DFT-PBEsol predicts that PtSn3S6Se2 (C2) (remark: doubtful) has a conduction-band effective mass of 0.44 m₀.

r2SCAN+D3(BJ) predicts that TiSHBr (R3m) (using the TiSHCl cell parameters) has a conduction-band effective mass of 1.14 m₀.

DFT-HSE06 predicts that RaAg$_{2}$SiS$_{4}$ (I222) has a conduction-band effective mass of 0.27 m₀.

DFT-PBEsol gives Ag$_{2}$ZnBr$_{4}$ (Aem2) a conduction-band effective mass of 0.25 m₀.